DFT results

Formula & Space group & Case & Theory & Remark & Result \\
\hline
BRu₆ScTi & P4₂/mmc & - & GGA-PBEsol & - & density of states within about 0.4 eV of the Fermi level 1.145 states/eV per atom; energy relative to the F-43m order -12.86 meV/atom \\
Ge₃SeTi₅ & P6₃/mcm & - & DFT-LDA & - & density of states within about 0.4 eV of the Fermi level 0.626 states/eV per atom \\
NbPtS₂SeTe & P1 & ordered P1 structure with 80% unlike-atom pairs & HSE06+D3(BJ) & - & density of states within about 0.4 eV of the Fermi level 0.362 states/eV per atom \\
N₃Ta₂W & P3 & biaxial ε∥ = -4.5%, (0001) plane & r2SCAN+rVV10 & - & density of states within about 0.4 eV of the Fermi level 0.370 states/eV per atom \\
AsSSc₄SeTe & Imma & ordered Imma structure with 100% unlike-atom pairs & GGA-PBEsol & - & density of states within about 0.4 eV of the Fermi level 0.446 states/eV per atom; energy relative to the P2/m order 3.223 meV/atom \\
PtSe₃SnTe₃Zr & Cm & biaxial ε∥ = +2.4%, (100) plane & optB88-vdW & - & density of states within about 0.4 eV of the Fermi level 0.255 states/eV per atom \\
HfS₁₂Se₄TaW₆ & Imm2 & at p = 0.5 GPa & rev-vdW-DF2 & - & density of states within about 0.4 eV of the Fermi level 0.191 states/eV per atom \\
CS₂Sc₄Se & P-1 & - & HSE & - & density of states within about 0.4 eV of the Fermi level 0.253 states/eV per atom \\
Fe2TeS6 & P42/mnm & at 20 GPa & DFT-LDA & - & density of states within about 0.4 eV of the Fermi level 0.701 states/eV per atom; spin polarisation near the Fermi level -6.11 %; largest spin moment on one atom 0.775 μB \\
InSb₃Sn₂ & Cm & - & DFT-LDA & - & density of states within about 0.4 eV of the Fermi level 0.332 states/eV per atom \\
V7Pd9 & I4/mmm & - & r²SCAN & - & density of states within about 0.4 eV of the Fermi level 0.985 states/eV per atom \\
In₂MgSiSn₂ & Ibam & - & GGA-PBEsol & - & density of states within about 0.4 eV of the Fermi level 0.392 states/eV per atom \\
CoNi₄PtW₆ & Amm2 & biaxial ε∥ = -4.5%, (100) plane & HSE & - & density of states within about 0.4 eV of the Fermi level 0.560 states/eV per atom; energy relative to the unstrained cell 119.0 meV/atom; mean in-plane stress, positive in tension -31.90 GPa \\
Al₃Ga₃Ir₂Rh₄ & Pmmm & - & r²SCAN & doubtful: the average over energy may be far from the value at the Fermi level itself, and can even change the other way & density of states within about 0.4 eV of the Fermi level 0.344 states/eV per atom \\
GaNb₆Pd & P-3 & - & r²SCAN & - & density of states within about 0.4 eV of the Fermi level 0.954 states/eV per atom; energy relative to the Pm-3 order -28.34 meV/atom \\
lacunar spinel GaNb₄S₈ & - & at p = 8 GPa & WC & - & density of states within about 0.4 eV of the Fermi level 0.466 states/eV per atom \\